Calculated properties

Crystal; Symmetry; Theory; ZnGeN2–ZnSiN2 mixing energy (Pna21 endmembers as reference) [meV/atom]
Zn4Si3GeN8; P1; DFT-PBEsol; 3.800